Computed values

Within HSE06, Al₂In₂PSb₃ (space group P-4m2) is found to have an enthalpy of formation of -0.26 eV/atom.
Within r2SCAN, Fe3Al (space group Fm-3m) (+2% biaxial strain in the (001) plane, other dimensions held) is found to have an average distance from each atom to its closest neighbor of 2.540 Å, a minimum first-shell distance around Fe of 2.540 Å and a longest Fe bond length in the first coordination shell of 2.540 Å.